Calculated properties

Crystal & Symmetry & Method & Result \\
\hline
AgNO2 & C2 & r²SCAN+rVV10 & electrons per atom (filled shells, Ag 4d) 9.8; band centre from the valence band top (filled shells, Ag 4d) -2.46 eV; electrons per atom (filled shells, N 2p) 2.5; band centre from the valence band top (filled shells, N 2p) -7.50 eV; electrons per atom (filled shells, O 2p) 4.4; band centre from the valence band top (filled shells, O 2p) -4.98 eV \\
Hg2CuTi-type Mn₂NiAl & - & DFT (r2SCAN) & electrons per atom (filled shells, Mn 3d) 5.6; band centre from the Fermi level (filled shells, Mn 3d) -3.24 eV; electrons per atom (filled shells, Ni 3d) 8.9; band centre from the Fermi level (filled shells, Ni 3d) -2.16 eV; electrons per atom (filled shells, Al 3p) 2.9; band centre from the Fermi level (filled shells, Al 3p) -3.60 eV \\
Li2 O4 Rb2 Rh1 & C2/m & DFT (r2SCAN) & electrons per atom (filled shells, Rb 4p) 5.9; band centre from the valence band top (filled shells, Rb 4p) -11.23 eV; electrons per atom (filled shells, Rh 4d) 7.1; band centre from the valence band top (filled shells, Rh 4d) -3.21 eV; electrons per atom (filled shells, O 2p) 5.1; band centre from the valence band top (filled shells, O 2p) -2.82 eV \\
ordered Hf₀.₂₅Zr₀.₇₅Sb & R3 & DFT (r2SCAN) & electrons per atom (filled shells, Sb 5p) 3.5; band centre from the Fermi level (filled shells, Sb 5p) -3.32 eV \\
In(IO₃)₂(OH)·H₂O & P1̄ & r²SCAN+rVV10 & electrons per atom (filled shells, I 5p) 2.2; band centre from the valence band top (filled shells, I 5p) -4.87 eV; electrons per atom (filled shells, O 2p) 4.9; band centre from the valence band top (filled shells, O 2p) -2.32 eV \\
B4 Mo3 Ti3 & Amm2 & DFT (r2SCAN) & electrons per atom (filled shells, Ti 3d) 2.8; band centre from the Fermi level (filled shells, Ti 3d) -1.93 eV; electrons per atom (filled shells, Mo 4d) 5.2; band centre from the Fermi level (filled shells, Mo 4d) -2.85 eV; electrons per atom (filled shells, B 2p) 2.5; band centre from the Fermi level (filled shells, B 2p) -3.71 eV \\
Bi1 La5 Sb4 & R3̄m & r²SCAN+rVV10 & electrons per atom (filled shells, La 5d) 1.9; electrons per atom (filled shells, La 4f) 0.2; band centre from the Fermi level (filled shells, La 4f) -1.14 eV; electrons per atom (filled shells, Bi 6s) 1.6; band centre from the Fermi level (filled shells, Bi 6s) -10.08 eV; electrons per atom (filled shells, Bi 6p) 3.7 \\
K4 O12 Pu1 U3 & C2/m & r²SCAN+U & electrons per atom (filled shells, Pu 6d) 1.4; band centre from the valence band top (filled shells, Pu 6d) -3.63 eV; electrons per atom (filled shells, Pu 5f) 4.8; band centre from the valence band top (filled shells, Pu 5f) -1.58 eV; electrons per atom (filled shells, O 2p) 4.7; band centre from the valence band top (filled shells, O 2p) -2.89 eV \\
Cl5 Cu1 K2 Na1 & Cmc2₁ & r²SCAN+U+rVV10 & electrons per atom (filled shells, K 3p) 6.0; band centre from the valence band top (filled shells, K 3p) -11.25 eV; electrons per atom (filled shells, Cu 3d) 9.3; band centre from the valence band top (filled shells, Cu 3d) -3.24 eV; electrons per atom (filled shells, Cl 3p) 5.7; band centre from the valence band top (filled shells, Cl 3p) -1.29 eV \\
Cr1 Rh1 Ta1 Ti1 & F4̄3m & DFT (r2SCAN) & electrons per atom (filled shells, Rh 4d) 8.1; band centre from the Fermi level (filled shells, Rh 4d) -4.10 eV \\
Ge1 Ru2 Y2 & C2/c & DFT (r2SCAN) & electrons per atom (filled shells, Ge 4p) 2.9; band centre from the Fermi level (filled shells, Ge 4p) -3.24 eV \\
Hf4SnSi & P4/mcc & DFT (r2SCAN) & electrons per atom (filled shells, Si 3p) 3.0; band centre from the Fermi level (filled shells, Si 3p) -3.34 eV \\
Au1 Ca1 La1 Si3 & Fmmm & DFT (r2SCAN) & electrons per atom (filled shells, La 5d) 2.3; band centre from the Fermi level (filled shells, La 5d) -2.61 eV; electrons per atom (filled shells, La 4f) 0.2; band centre from the Fermi level (filled shells, La 4f) -2.17 eV; electrons per atom (filled shells, Au 5d) 9.6; band centre from the Fermi level (filled shells, Au 5d) -5.80 eV \\
LaZnIn2 & Cmcm & DFT (r2SCAN) & electrons per atom (filled shells, In 5s) 1.2; band centre from the Fermi level (filled shells, In 5s) -5.98 eV; electrons per atom (filled shells, In 5p) 2.4; band centre from the Fermi level (filled shells, In 5p) -2.78 eV \\
Mg3 Sc1 Sn4 Sr2 & P4̄m2 & DFT (r2SCAN) & electrons per atom (filled shells, Sc 3d) 1.8; band centre from the Fermi level (filled shells, Sc 3d) -1.79 eV; electrons per atom (filled shells, Sn 5s) 1.7; band centre from the Fermi level (filled shells, Sn 5s) -7.57 eV; electrons per atom (filled shells, Sn 5p) 3.9; band centre from the Fermi level (filled shells, Sn 5p) -2.36 eV \\
Cl6 K1 Sb1 & C2/c & r²SCAN+rVV10 & electrons per atom (filled shells, K 3p) 6.0; band centre from the valence band top (filled shells, K 3p) -11.07 eV; electrons per atom (filled shells, Sb 5s) 1.3; band centre from the valence band top (filled shells, Sb 5s) -9.91 eV; electrons per atom (filled shells, Sb 5p) 2.2; electrons per atom (filled shells, Cl 3p) 5.4 \\
Au6 Ga1 Zn8 & R3̄ & DFT (r2SCAN) & electrons per atom (filled shells, Au 5d) 9.7; band centre from the Fermi level (filled shells, Au 5d) -5.20 eV; electrons per atom (filled shells, Zn 3d) 10; band centre from the Fermi level (filled shells, Zn 3d) -7.47 eV; electrons per atom (filled shells, Ga 4s) 1.5; band centre from the Fermi level (filled shells, Ga 4s) -6.63 eV \\
Co1 Rh1 Si2 Y1 & I4̄m2 & DFT (r2SCAN) & electrons per atom (filled shells, Si 3p) 2.9; band centre from the Fermi level (filled shells, Si 3p) -3.90 eV \\
Ca3 Cl8 In2 & C2/m & r²SCAN+rVV10 & electrons per atom (filled shells, In 5s) 2.0; band centre from the valence band top (filled shells, In 5s) -1.67 eV; electrons per atom (filled shells, In 5p) 0.7; electrons per atom (filled shells, Cl 3p) 5.7; band centre from the valence band top (filled shells, Cl 3p) -2.51 eV \\
Li1 Nb13 O33 & C2/m & DFT (r2SCAN) & electrons per atom (filled shells, Nb 4d) 2.5; band centre from the valence band top (filled shells, Nb 4d) -3.94 eV; electrons per atom (filled shells, O 2p) 4.8; band centre from the valence band top (filled shells, O 2p) -2.66 eV \\
Ge1 N2 P1 Ti4 & P6̄m2 & DFT (r2SCAN) & electrons per atom (filled shells, Ti 3d) 2.8; band centre from the Fermi level (filled shells, Ti 3d) -2.99 eV; electrons per atom (filled shells, Ge 4s) 1.5; band centre from the Fermi level (filled shells, Ge 4s) -9.06 eV; electrons per atom (filled shells, Ge 4p) 2.9; band centre from the Fermi level (filled shells, Ge 4p) -3.48 eV \\
Mg2 Sr1 Y1 & P4/mmm & DFT (r2SCAN) & electrons per atom (filled shells, Y 4d) 2.6; band centre from the Fermi level (filled shells, Y 4d) -1.05 eV \\
CoC₆O₂N₆H₈ & C2/m & r²SCAN+rVV10 & electrons per atom (filled shells, Co 3d) 7.2; band centre from the valence band top (filled shells, Co 3d) -2.08 eV; electrons per atom (filled shells, C 2p) 2.2; band centre from the valence band top (filled shells, C 2p) -5.60 eV; electrons per atom (filled shells, O 2p) 4.5; band centre from the valence band top (filled shells, O 2p) -5.28 eV \\
Br1 I1 Pd1 Se1 & P1̄ & r²SCAN+rVV10 & electrons per atom (filled shells, Pd 4d) 9.0; band centre from the valence band top (filled shells, Pd 4d) -2.65 eV; electrons per atom (filled shells, Se 4p) 4.0; band centre from the valence band top (filled shells, Se 4p) -3.80 eV; electrons per atom (filled shells, I 5p) 5.1; band centre from the valence band top (filled shells, I 5p) -2.55 eV \\